Calculated properties

ZrTiIr4 (space group F-43m) was studied in DFT (PBEsol), where its calculated band-gap energy equals 0.0 eV.
Within GFN1-xTB (tight binding), NbSSe (space group R3m) (-0.8% biaxial strain in the (0001) plane) is found to have a calculated band-gap energy of 0.0 eV.